{"formula": "niobium diboride (NbB₂)", "sg": "P6/mmm, no. 191", "case": "Cl in an interstitial position, another low-energy configuration, Cl with 2 neighboring B, 1.11 Å from the closest B site of the perfect crystal", "xc": "r2SCAN+rVV10 on rescaled r2SCAN geometries", "remark": "not checked against measurements; the real crystal is probably full of vacancies, unlike this ideal one; the small cell strains the interstitial, raising its energy", "relative energy E_rel with respect to the site most favoured by r2SCAN (Cl with 1 neighbouring B, no zero-point correction) [eV]": 0.27}
{"formula": "V2N", "sg": "P-31m", "case": "interstitial C, another low site, C takes a site of N and pushes that atom out, C next to 6 V, host N displaced off the lattice sites, 0.01 Å from the nearest ideal N site", "xc": "RPBE on rescaled r2SCAN geometries", "remark": "not checked against measurements; the lowest interstitial has a host atom off its site, which may take a high barrier to reach", "ΔE without ZPE vs. the lowest-energy r2SCAN site (C next to 6 V and 1 N, host N off-lattice) [eV]": 0.06}